DFT results

a-InGaZnO₄ at a low density of 5.24 g/cm³, O atom (bonded to 1 In and 2 Zn at 1.89 to 2.07 Å), quenched structure 4, no defects by r2SCAN with semicore states (remark: such values missed their lab check; a learned potential made the glass) -> C_Q(¹⁷O) 6.01 MHz